Hf2TiNi3PdAs4 in Pm / r2SCAN meta-GGA / bulk resistivity times mean free path along the axis where the product is largest 294 ×10⁻¹⁶ Ω m²
tetragonal titanium dioxide in I4/mmm, No. 139 / r²SCAN shifted to the HSE06 gap / refractive index n (λ → ∞) 2.25 / high-frequency dielectric constant ε∞ 5.07 / index of refraction at 589 nm 2.34 / Δn(λ → ∞) 0.087 / birefringence (λ = 589 nm) 0.095 / Abbe number (νd) 19 [measured: TiO2 (phase not stated): refractive index 2.584 (single crystal); TiO2 (rutile, P42/mnm): electronic permittivity 7.3 (square of refractive index), size of the birefringence 0.2869 (at 589 nm, 298 K)]
monoclinic ZrRb2Te3 in P21/c, No. 14 / r²SCAN+rVV10 shifted to the HSE06 gap / index of refraction at 589 nm approximately perpendicular to the bc-plane 3.27 / RI at 589 nm (along b) 3.31 / n (λ = 589 nm, E at 7° to c) 3.38
monoclinic Rb6Te2O9 in C2/c, No. 15 / r²SCAN shifted to the HSE06 gap / threshold energy for direct absorption of 1 per micrometer 3.54 eV / calculated absorption onset energy minus bandgap 0.77 eV / threshold energy for direct absorption of 10 per micrometer 5.55 eV / 589 nm absorption coefficient due to k-conserving transitions 0.00 per μm / ideal solar cell efficiency for a 0.5 μm thick absorber with direct absorption only 1.1 %
cubic GaNiGe in F-43m, No. 216 / r2SCAN meta-GGA / 400–700 nm absorption cross section per volume of a sphere in water in the small-particle limit 11 μm²/μm³ / 700–1350 nm absorption cross section per volume of a sphere in water in the small-particle limit 7.4 μm²/μm³
monoclinic AuRb4I2Cl in P2/m, No. 10 / r²SCAN+rVV10 / NN Rb–Cl separation 3.35 Å / NN Rb–Au separation 3.43 Å / NN Rb–I separation 3.58 Å
Li2PoO3 in Cmme / r²SCAN+rVV10 / valence band DOS mass 6.4 mₑ / VB effective density of states at room temperature 4e+20 cm⁻³ / E(VB) − E(VB−1) 0.16 eV
monoclinic Au6MgSc in C2/m, No. 12 / r2SCAN meta-GGA / Re εr at 633 nm wavelength -7.8 / optical dielectric constant (imaginary part, 633 nm) 20
orthorhombic PtNa2S2 in Cmc21, No. 36 / r2SCAN meta-GGA / bandgap pressure coefficient αP 15.6 meV/GPa / calculated change in band gap per unit volumetric strain -0.66 eV / calculated direct-gap volume deformation potential aV -0.64 eV / bulk modulus of elasticity 42.1 GPa
tetragonal ordered HfIn0.5Ga0.5 in P4/mmm, No. 123 / r2SCAN meta-GGA / DOS(EF) (with SOC) 0.56 per eV per atom
monoclinic Cs3PuP2O8 in C2/m, No. 12 / r²SCAN+U / magnetization M 0.4 μB per atom
orthorhombic Al2Nb in Cmcm, No. 63 / r2SCAN meta-GGA / interband imaginary permittivity ε″ at 3 eV 13 / interband imaginary permittivity ε″ at 5 eV 15
rhombohedral Sn5Ni5TaTi4 in R3m, No. 160 / r2SCAN meta-GGA / interband imaginary permittivity ε″ at 0.5 eV 2.2 / interband imaginary permittivity ε″ at 0.75 eV 2.0 / interband imaginary permittivity ε″ at 1 eV 0.95 / interband imaginary permittivity ε″ at 1.25 eV 3.3 / interband imaginary permittivity ε″ at 1.5 eV 15 / interband imaginary permittivity ε″ at 2 eV 27
Ta6NiGa2 in P-62m / r2SCAN meta-GGA / mean atoms-in-molecules (AIM) charge on Ta 0.65 e / mean atoms-in-molecules (AIM) charge on Ni -1.59 e / mean atoms-in-molecules (AIM) charge on Ga -1.15 e
monoclinic Pd2Sr6N in P21/c, No. 14 / r2SCAN meta-GGA / 4d-projected electron count per Pd site in the occupied bands 9.7 / occupied Pd 4d band center relative to the Fermi level -2.61 eV / 2p-projected electron count per N site in the occupied bands 4.9 / occupied N 2p band center relative to the Fermi level -2.06 eV
Ca3In2Si4 in C2/m / r2SCAN meta-GGA / g(EF) 0.18 per eV per atom
Rb2Ti(PO4)2 in P-3 / r²SCAN shifted to the HSE06 gap / ordinary refractive index at 589 nm 1.74 / refractive index nc at 589 nm 1.71
tetragonal Ga4PdIr3 in P4/mmm, No. 123 / r2SCAN meta-GGA / 400–700 nm absorption cross section per volume of a sphere in water in the small-particle limit 18 μm²/μm³ / 700–1350 nm absorption cross section per volume of a sphere in water in the small-particle limit 6.7 μm²/μm³
monoclinic RbAsSe3 in P21, No. 4 / r²SCAN+rVV10 shifted to the HSE06 gap / refractive index n (λ → ∞) 2.56 / high-frequency dielectric constant ε∞ 6.56 / index of refraction at 589 nm 3.13 / Δn(λ → ∞) 0.331 / birefringence (λ = 589 nm) 0.800 / threshold energy for direct absorption of 1 per micrometer 1.96 eV
monoclinic MnK2I2Cl2 in C2/m, No. 12 / r²SCAN+U+rVV10 / enthalpy of formation -1.6 eV/atom
monoclinic CeLiCsS3 in P21/m, No. 11 / r²SCAN+rVV10 / shear modulus 16.4 GPa / modulus of elasticity 41.3 GPa / Poisson's ratio σ 0.26 / mass density 3.65 g/cc / bulk modulus of elasticity 27.1 GPa / universal anisotropy factor AU 1.0
orthorhombic Fe6Sr4O13 in Iba2, No. 45 / r²SCAN+U / 3d-projected electron count per Fe site in the occupied bands 5.7 / occupied Fe 3d band center relative to the valence band maximum -6.16 eV / 2p-projected electron count per O site in the occupied bands 5.2 / occupied O 2p band center relative to the valence band maximum -3.20 eV
orthorhombic NpCuKS3 in Cmcm, No. 63 / r2SCAN meta-GGA / shear modulus 20.5 GPa / modulus of elasticity 51.9 GPa / Poisson's ratio σ 0.26 / mass density 5.07 g/cc / bulk modulus of elasticity 32.2 GPa / universal anisotropy factor AU 4.1
monoclinic WMnLaRbO6 in P21, No. 4 / HSE06 hybrid DFT / calculated minimum vertical gap between the valence and conduction bands 3.27 eV / calculated band gap including spin-orbit coupling 3.18 eV
monoclinic Pb3Na2Br8 in C2/m, No. 12 / r²SCAN+rVV10 / K0 19 GPa
orthorhombic MnFeP2O8 in Pmc21, No. 26 / r²SCAN+U / energy above the convex hull 11 meV/atom / mass density 3.65 g/cc
KOs2O8 in P-1 / HSE06 hybrid DFT / calculated energy gap 0.0 eV
trigonal NiLiCs2Br6 in P-3m1, No. 164 / r²SCAN+U+rVV10 / NN Ni–Br separation 2.52 Å / NN Li–Br separation 2.67 Å / NN Cs–Br separation 3.67 Å
monoclinic GaNiNa2O4 in P2/m, No. 10 / r²SCAN+U / abs(CQ) for Ga 31.2 MHz / highest pure quadrupole resonance frequency of gallium 15.7 MHz
hexagonal Ni3Fe5Y2B2 in P6mm, No. 183 / r2SCAN meta-GGA (remark: metallic, and in good metals electrons carry most of the heat) / Pugh's ratio B/G 1.76 / speed of longitudinal sound waves 6.16 km/s / sound velocity vT (shear mode) 3.51 km/s / mean acoustic wave velocity 3.90 km/s / Debye characteristic temperature 495 K / theoretical minimum κL 1.3 W/m·K
triclinic C20H28N4NiO14 in P-1, No. 2 / HSE06 hybrid DFT / calculated energy gap 4.2 eV
tetragonal AlInCu2Rh2Zr2 in P-4m2, No. 115 / r2SCAN meta-GGA / 4d-projected electron count per Zr site in the occupied bands 3.1 / occupied Zr 4d band center relative to the Fermi level -2.59 eV / 4d-projected electron count per Rh site in the occupied bands 8.4 / occupied Rh 4d band center relative to the Fermi level -2.69 eV / 3d-projected electron count per Cu site in the occupied bands 9.7 / occupied Cu 3d band center relative to the Fermi level -3.38 eV